First-principles data

aqueous half-reaction [WO2(OH)2(H2O)2] + H⁺ + e⁻ ⇌ [WO(OH)3(H2O)2] | ωB97M-V/SMD//B3LYP-D4 with 12 explicit outer waters (remark: the method's mean absolute error on like measurements is 0.19 V) | E° vs SHE -0.35 V
aqueous half-reaction [MoO2F(OH)(H2O)2] + H⁺ + e⁻ ⇌ [MoOF(OH)2(H2O)2] | PBE0-D3(BJ)/SMD//B3LYP-D4 with 12 explicit outer waters (remark: the method's mean absolute error on like measurements is 0.19 V) | E° vs SHE 0.26 V
aqueous half-reaction [MoO2F2(OH)(H2O)]⁻ + H⁺ + e⁻ ⇌ [MoOF2(OH)2]⁻ + H2O | PBE0-D3(BJ)/SMD//B3LYP-D4 with 12 explicit outer waters (remark: the method's mean absolute error on like measurements is 0.19 V) | E° vs SHE 0.38 V
addition of one electron and one H⁺ to [Ti(OH)3(H2O)3]⁺ to give [Ti(OH)2(H2O)4]⁺ in aqueous solution | ωB97M-V/SMD//B3LYP-D4 with 12 explicit outer waters (remark: the method's mean absolute error on like measurements is 0.19 V) | E° vs SHE 0.07 V
aqueous half-reaction [RuF3(OH)2(H2O)]⁻ + H⁺ + e⁻ ⇌ [RuF3(OH)(H2O)2]⁻ | r²SCAN-D4/SMD//B3LYP-D4 with no outer waters (remark: the same calculation in ωB97M-V/SMD missed its lab check; the method's mean absolute error on like measurements is 0.26 V) | E° vs SHE -0.13 V
aqueous half-reaction [SnF4(H2O)2] + 2 e⁻ ⇌ [SnF4]²⁻ + 2 H2O | DLPNO-CCSD(T)/CBS//B3LYP-D4 plus ωB97M-V/SMD solvation with no outer waters and a literature proton hydration energy (remark: the same calculation in ωB97M-V/SMD missed its lab check; the method's mean absolute error on like measurements is 0.29 V) | E° vs SHE -0.32 V
the aqueous half-reaction [Co(NH3)4(H2O)2]³⁺ + e⁻ ⇌ [Co(NH3)4(H2O)2]²⁺ | PBE0-D3(BJ)/SMD//B3LYP-D4 with 12 explicit outer waters (remark: the method's mean absolute error on like measurements is 0.19 V) | E° vs SHE 0.97 V
aqueous half-reaction [Cu(C10H12N2O8)]²⁻ + H2O + e⁻ ⇌ [Cu(C10H12N2O8)(H2O)]³⁻, ligand, in any protonation state: ethylenediaminetetraacetate | ωB97M-V/SMD//B3LYP-D4 with 12 explicit outer waters (remark: the method's mean absolute error on like measurements is 0.19 V) | E° vs SHE -0.57 V
aqueous half-reaction [Fe(CN)4(H2O)2]⁻ + e⁻ ⇌ [Fe(CN)4(H2O)2]²⁻, ligand, in any protonation state: cyanide | r²SCAN-D4/SMD//B3LYP-D4 with 12 explicit outer waters (remark: the method's mean absolute error on like measurements is 0.30 V; a species may have a lower form) | E° vs SHE 0.47 V
aqueous half-reaction [Ir(OH)6]²⁻ + H⁺ + e⁻ ⇌ [Ir(OH)5(H2O)]²⁻ | r²SCAN-D4/SMD//B3LYP-D4 with no outer waters (remark: the same calculation in ωB97M-V/SMD missed its lab check; the method's mean absolute error on like measurements is 0.26 V) | E° vs SHE -0.36 V
the aqueous half-reaction [Ce(HO2)2(H2O)5]²⁺ + e⁻ ⇌ [Ce(HO2)2(H2O)5]⁺, ligand, in any protonation state: peroxide | ωB97M-V/SMD//B3LYP-D4 with no outer waters and a literature proton hydration energy (remark: this method missed its lab check; the method's mean absolute error on like measurements is 0.49 V) | E° vs SHE 1.24 V
aqueous half-reaction [VO2Cl(H2O)3] + H⁺ + e⁻ ⇌ [VOCl(OH)(H2O)2] + H2O | r²SCAN-D4/SMD//B3LYP-D4 with 12 explicit outer waters (remark: the method's mean absolute error on like measurements is 0.30 V) | E° vs SHE 0.68 V